Calculated properties

We ran r2SCAN+rVV10 on SrTiO$_3$ (perovskite, 8 f.u. cell, 1 Nd in place of Sr, 1 Al in place of Ti) (single SQS, relaxed to zero stress) (remark: not checked against measurements) and found that its E$_{form}$ from 0.875 perovskite-type SrTiO$_3$ and 0.125 perovskite-type NdAlO$_3$ is 45.4 meV per formula unit.